DFT results

- trigonal CSi₃(112̄0) slab [No. 156], 5.0 Å film: PBEsol surface energy σ 1.05 J/m²
- alpha-PbO2-type titania(100) slab, 6.8 Å film: LDA surface energy σ 1.58 J/m²; vs measured: TiO2 (rutile, P42/mnm): mean surface energy 2.2 J/m² (anhydrous surface)
- ZrTiSi2 [Pmc21], (010) surface, 15.5 Å film: PBE surface energy σ 2.27 J/m²
- orthorhombic CN₂NbTi₂(001) slab [No. 71], 18.3 Å film: PBE surface energy σ 2.40 J/m²
- orthorhombic Mo₂Si₆Ti(001) slab [No. 21], 13.0 Å film: PET-OMat-S (machine-learned potential) surface energy σ 1.81 J/m²
- tetragonal InN₂Y(110) slab [No. 123], 7.2 Å film: PBEsol surface energy σ 0.95 J/m²
- tetragonal ordered InAs₀.₄Sb₀.₆(100) slab [No. 119], 4.6 Å film: PET-OMAD-S (machine-learned potential) surface energy σ 0.40 J/m²
- Fe2CoPd [P4/mmm], (110) surface, 5.8 Å film: PBE surface energy σ 1.95 J/m²